At the PBEsol+DMFT level, SrNi2Zn3 (space group P6/mmm) shows a calculated VBM–CBM gap of 0.00 eV.
According to DFT (LDA), a neutral Ca vacancy in CaTiF6 (space group R-3) (32-atom cell) has a net magnetic moment of the simulation cell (spin only) of 2 μ_B and a maximum atom-resolved spin moment of 0.160 μ_B.
According to optB86b-vdW, ZnInAsTe(11-20) surface (space group R3m) (10.7-Å-thick slab) has an EA of 4.41 eV.
At the SCAN level, Hf2BiSb5 (space group Cm) (remark: doubtful: it includes the strain energy of another functional's geometry) shows an energy relative to the composition-weighted average of HfBi3 and HfSb3 in their Cmcm forms of 11.71 meV per atom.
According to DFT-PBEsol, Ba3Au3Ag2(110) surface (space group Cmcm) (8.8-Å-thick slab) has a vacuum work function of 2.50 eV.
At the DFT-HSE06 level, Si5Ge4Sn (space group Cm) shows a calculated width of the largest electronic gap close to EF of 0.775 eV and a calculated HOMO-LUMO energy gap ΔEHL of 0.775 eV.
According to DFT-HSE06, a C dopant on a N site (site 6 of 6) in HfZr4TiN6 (space group P4mm) (1/24 substitution) has a N(E) within ~0.4 eV of EF of 0.288 states/eV per atom.
At the DFT-HSE06 level, an Ag dopant on a Ni site (site 2 of 2) in TiNi4Al5 (space group P4/mmm) (1/16 substitution) shows a N(E) within ~0.4 eV of EF of 0.343 states/eV per atom.
According to DFT (LDA), PbSn4Se5(100) surface (space group C2/m) (6.1-Å-thick slab) (remark: doubtful: the cells may differ in a second way, such as a distortion that only some of them made, so their differences needn't come from the stated change) has an EA of 4.46 eV.
According to r²SCAN+rVV10, Ir substituting for Pt in YPt2B (space group P3212) (1 in 18) has a ΔE_sub of 0.52 eV.
At the DFT-HSE06 level, MnCoPdAu6 (space group Cm) shows a mean atomic volume of 16.6 Å3/atom.
At the DFT-r2SCAN level, a neutral missing Cr atom (site 2 of 3) in NbCrCo (space group Amm2) (36-atom supercell, referenced to the pure elements) shows a formation energy E_f of 1.85 eV.